Q: What does HSE06 on r²SCAN geometries give for a Zn atom (bonded to 4 O at 1.94 to 2.01 Å) in low-density amorphous InGaZnO$_4$ (4.75 g/cm³) (pristine structure from quench run 7) (remark: such values missed their lab check; a learned potential made the glass; the sign means little, as η is near 1)?
A: The ⁶⁷Zn quadrupole coupling constant (C_Q) is -14.4 MHz.

Q: What does transition-state theory on ωB97M-V//PBE0-D3(BJ) give for the gas-phase reaction In(NMe2)3 → InH(NMe2)2 + MeN=CH2 (remark: not checked against measurements)?
A: The common logarithm of the unimolecular rate coefficient in the high-pressure limit (s⁻¹), 200 °C is -5.0, the common logarithm of the unimolecular rate coefficient in the high-pressure limit (s⁻¹), 300 °C is -1.8 and the common logarithm of the unimolecular rate coefficient in the high-pressure limit (s⁻¹), 400 °C is 0.5.

Q: What does optB88-vdW//rev-vdW-DF2 give for the reaction 2 Mo(s) + NH3(g) → Mo2N(s) + 3/2 H2(g) (remark: not checked against measurements)?
A: The electronic contribution to the reaction energy is -0.35 eV, the reaction Gibbs energy at 200 °C with all gaseous species at partial pressures of 1 bar is -0.84 eV, the reaction Gibbs energy at 300 °C with all gaseous species at partial pressures of 1 bar is -0.88 eV and the reaction Gibbs energy at 400 °C with all gaseous species at partial pressures of 1 bar is -0.92 eV.

Task: estimate the ωB97M-V//ωB97X-D3(BJ) result for the gas-phase dissociation AlMe2(NH2)⁺ → AlMe2⁺ + NH2 (remark: not checked against measurements).
Answer: energy of dissociation at 0 K 1.80 eV